Calculated properties

We ran PBEsol on HSE06 geometries on Al-site Ir ($\mathrm{Ir_{Al}}$) in wurtzite aluminum nitride (charge +1, spin 1/2, about C1 symmetry, nucleus: Al with 4 N at 1.87 to 1.92 Å, 3.17 Å from the atom with the most spin) (remark: the isotropic part lacks core polarization) and found that its ²⁷Al Fermi contact coupling A$_{iso}$ is 23.7 MHz and its ²⁷Al dipolar hyperfine coupling b (A$_{∥}$ = a$_{iso}$ + 2b) is 1.43 MHz.
When O-site F neighboring Al-site Ca ($\mathrm{F_{O}}$–$\mathrm{Ca_{Al}}$) in corundum (aluminum oxide) (charge -1, spin 1/2, about C1 symmetry, nucleus: Al with 5 O at 1.83 to 2.03 Å, with the most spin) is calculated with r2SCAN on HSE06 geometries (remark: this charge is never the stable one; the isotropic part lacks core polarization), the ²⁷Al Fermi contact coupling A$_{iso}$ is 747 MHz and the ²⁷Al dipolar hyperfine coupling b (A$_{∥}$ = a$_{iso}$ + 2b) is 29.8 MHz.